Calculated properties

formula	system	functional	remark	result
hydroxylated monoclinic ZrO2(-111), with 4.5 bridging OH per nm²	reaction Ru(tmm)(CO)3 → Ru(tmm)(CO)2* + CO (Ru(tmm)(CO)3 = tricarbonyl(trimethylenemethane)ruthenium) at a full inhibitor layer of ethanol (bound by EtOH + OH* → C2H5O* + H2O; 4.5 per nm²), 1.33 nm² cell, gas at 10 Pa	transition-state theory on optB88-vdW//r²SCAN+rVV10	not checked against measurements; a higher saddle may lie on the way; from a constrained structure, not a true saddle; other bonds change too; the constraint may raise the top; with estimated vibrations	log10 of net reaction events per site per second at 150 °C, disregarding competing reactions -34.3; log10 of net reaction events per site per second at 250 °C, disregarding competing reactions -27.9; log10 of net reaction events per site per second at 350 °C, disregarding competing reactions -23.5
amorphous SiO2 film surface with an areal OH density of 4.1/nm²	reaction O-H* + NiCp2 → O-Ni(C5H5)* + CpH (NiCp2 = bis(cyclopentadienyl)nickel) at a full inhibitor layer of (dimethylamino)trimethylsilane (bound by SiMe3(NMe2) + H* → SiC3H9* + C2H7N; 2.8 per nm²), less one molecule per cell,, 1.45 nm² cell, gas at 10 Pa	transition-state theory on ωB97M-V//r²SCAN+rVV10	not checked against measurements; one patch of a glass that a learned potential made; the slab has a lower form; with estimated vibrations	log10 of net reaction events per site per second at 150 °C, disregarding competing reactions -7.0; log10 of net reaction events per site per second at 250 °C, disregarding competing reactions -5.8; log10 of net reaction events per site per second at 350 °C, disregarding competing reactions -4.9
β-Si3N4(0001) with 6.0 OH and 6.0 NH per nm², carrying the product of O-H* + Ru(EtCp)(dmpd) → O-Ru(EtCp)* + Hdmpd	reaction Ru(EtCp)* + H2 → RuH* + EtCpH, 1.50 nm² cell, gas at 10 Pa	transition-state theory on HSE06-D3(BJ)//r²SCAN+rVV10	not checked against measurements; a lower path may exist; a structure isn't fully relaxed; includes a rearrangement of the surface; the product can fall back, so it assumes a further step that takes 1 s; the reference surface relaxed to a lower form; the slab has a lower form; with estimated vibrations	log10 of net reaction events per site per second at 150 °C, disregarding competing reactions -14.5; log10 of net reaction events per site per second at 250 °C, disregarding competing reactions -14.0; log10 of net reaction events per site per second at 350 °C, disregarding competing reactions -13.6; log10 of net reaction events per site per second at 450 °C, disregarding competing reactions -13.4
clean copper (111) surface	reaction Ru(chd)(CO)3 → Ru(chd)(CO)2* + CO* (Ru(chd)(CO)3 = tricarbonyl(1,3-cyclohexadiene)ruthenium), 0.88 nm² cell, gas at 10 Pa	transition-state theory on rev-vdW-DF2//r²SCAN+rVV10	this method missed its lab check on sticking probabilities; a lower, reacted state exists; the product can fall back, so it assumes a further step that takes 1 s	log10 of net reaction events per site per second at 150 °C, disregarding competing reactions -0.5; log10 of net reaction events per site per second at 250 °C, disregarding competing reactions -3.2; log10 of net reaction events per site per second at 350 °C, disregarding competing reactions -4.9; log10 of net reaction events per site per second at 450 °C, disregarding competing reactions -6.2
amorphous HfO2 film surface with an areal OH density of 6.7/nm²	reaction O-H* + HfCl4 → O-HfCl3* + HCl at a full inhibitor layer of 1,2-ethanedithiol (bound by ethanedithiol + OH* → C2H5S2* + H2O; 3.3 per nm²), less one molecule per cell,, 1.19 nm² cell, gas at 10 Pa	transition-state theory on r²SCAN+rVV10	not checked against measurements; an unconfirmed saddle; one patch of a glass that a learned potential made; with estimated vibrations	log10 of net reaction events per site per second at 150 °C, disregarding competing reactions 1.8; log10 of net reaction events per site per second at 250 °C, disregarding competing reactions 2.9; log10 of net reaction events per site per second at 350 °C, disregarding competing reactions 2.4
clean ruthenium (0001) surface	reaction Ru(tmm)(CO)3 → Ru(tmm)(CO)2* + CO* (Ru(tmm)(CO)3 = tricarbonyl(trimethylenemethane)ruthenium) at a full inhibitor layer of benzenethiol (bound by PhSH → C6H5S* + ½ H2; 1.9 per nm²), 1.57 nm² cell, gas at 10 Pa	transition-state theory on optB88-vdW//r²SCAN+rVV10	not checked against measurements; from a constrained structure, not a true saddle; the inhibitors move aside, over an unknown barrier; the product can fall back, so it assumes a further step that takes 1 s; the top may be a constrained point on the way into the layer; with estimated vibrations	log10 of net reaction events per site per second at 150 °C, disregarding competing reactions -8.6; log10 of net reaction events per site per second at 250 °C, disregarding competing reactions -9.7; log10 of net reaction events per site per second at 350 °C, disregarding competing reactions -10.4
clean tungsten (110) surface	reaction Mo(NtBu)2(NMe2)2 → Mo(NtBu)(NMe2)2* + NtBu* (Mo(NtBu)2(NMe2)2 = bis(tert-butylimido)bis(dimethylamido)molybdenum) at a full inhibitor layer of butanethiol (bound by BuSH → C4H9S* + ½ H2; 6.1 per nm²), less one molecule per cell,, 1.48 nm² cell, gas at 10 Pa	transition-state theory on optB88-vdW//r²SCAN+rVV10	not checked against measurements; a surface atom is drawn up, over an unknown barrier; from a constrained structure, not a true saddle; its electronic state is in doubt; the final products' energy is unknown; the reference layer relaxed to a lower form; with estimated vibrations	log10 of net reaction events per site per second at 150 °C, disregarding competing reactions -84.7; log10 of net reaction events per site per second at 250 °C, disregarding competing reactions -69.8; log10 of net reaction events per site per second at 350 °C, disregarding competing reactions -59.6
bare Ir(111)	reaction HfCp(NMe2)3 → C11H22HfN3* + H* (by C-H scission; HfCp(NMe2)3 = (cyclopentadienyl)tris(dimethylamido)hafnium), 1.02 nm² cell, gas at 10 Pa	transition-state theory on optB88-vdW//r²SCAN+rVV10	r2SCAN+rVV10 missed its lab check on sticking probabilities; assumes that the H is carried off; crowded by its periodic images; the adsorbed molecule has a nearly broken bond	log10 of net reaction events per site per second at 150 °C, disregarding competing reactions 2.2; log10 of net reaction events per site per second at 250 °C, disregarding competing reactions 3.9; log10 of net reaction events per site per second at 350 °C, disregarding competing reactions 4.0; log10 of net reaction events per site per second at 450 °C, disregarding competing reactions 4.0